Calculated properties

orthorhombic In3AlSb2As2 in Pmm2, No. 25; PBEsol+D3(BJ) (remark: doubtful: it includes the strain energy of another functional's geometry); energy of mixing from In3AlSb4 and In3AlAs4 in the Pmm2 structure: 23.79 meV/atom